HSE06 hybrid DFT gives a neutral Y monovacancy in Y2Sc4Ge3O2 (space group I4/mmm) (33-atom simulation cell, with respect to the elemental phases) (remark: doubtful: it includes the strain energy of another functional's geometry) an energy of formation of 3.21 eV. mBEEF gives a neutral Ge vacancy in KLaGeS4 (space group P21) (28-atom cell, from the pure elements) (remark: doubtful: it includes the strain energy of another functional's geometry) an energy of formation of 3.62 eV.